Calculated properties

Task: estimate the B3LYP-D4/C-PCM result for the intermediate species in Ga–P bond rupture through attack of OH⁻ on Ga(OH)2(H2O)-PH2 (a molecular model of GaP) in aqueous medium (4 further explicit waters, etchant at 1 mol/L, hydrolysis; at this point: with the bond broken and no new group other than water on the metal).
Answer: distance between the central Ga and the leaving P 4.112 Å

Task: estimate the B3LYP-D4/C-PCM result for the second transition state in the aqueous oxidation of the Ga-P bond of Ga(OH)2(H2O)-PH2 (a cluster model of GaP) by HO2⁻ (3 further explicit waters, etchant at 1 mol/L, multistep oxidation; at this point: 2 H transfers).
Answer: distance between the central Ga and the leaving P 2.436 Å and magnitude of the imaginary vibrational frequency 628 cm-1